Simulation summary

* CoAl12 (Im-3): HSE06 (remark: doubtful: it includes the strain energy of another functional's geometry) ΔEf -0.03 eV/atom
* CaPdPtAu4 (No. 119): MACE-MPA-0 (machine-learned potential) ΔEf -0.40 eV/atom
* In2TeSe (No. 166): r2SCAN ΔEf -0.45 eV/atom
* NbO2 (niobium dioxide) (No. 14): PBEsol ΔEf -2.65 eV/atom; vs experiment: NbO2 (I41/a): formation enthalpy = -799 kJ/mol (298 K)
* PtCu8 (No. 139): mBEEF (remark: doubtful: it includes the strain energy of another functional's geometry) ΔEf -0.08 eV/atom
* Mn2HfZr2S8 (No. 12): PBEsol ΔEf -1.23 eV/atom
* ZrTa2C3 (No. 139): PBEsol ΔEf -0.76 eV/atom
* Ni5Si (No. 189): HSE06 (remark: doubtful: it includes the strain energy of another functional's geometry) ΔEf -0.14 eV/atom
* HfTiGa4Al6 (No. 121): PET-OMAD-S (machine-learned potential) ΔEf -0.25 eV/atom
* Ni2B (dinickel boride) (No. 225): HSE06 (remark: doubtful: it includes the strain energy of another functional's geometry) ΔEf -0.16 eV/atom; vs experiment: Ni2B (tetragonal, I4/mcm): formation enthalpy = -63.8 kJ/mol (298 K)
* Hf4Ti2Si3Ge (No. 8): rev-vdW-DF2 (remark: doubtful: it includes the strain energy of another functional's geometry) ΔEf -0.67 eV/atom
* Rb2NbF2Br4 (No. 12): WC ΔEf -2.13 eV/atom